Simulation summary

SnCoLiNaO₄ in #10; HISS (remark: doubtful: the cell and its end members may not have kept one structure); mixing enthalpy with respect to P2/m Na₂CoSnO₄ and P2/m Li₂CoSnO₄: 37.36 meV atom⁻¹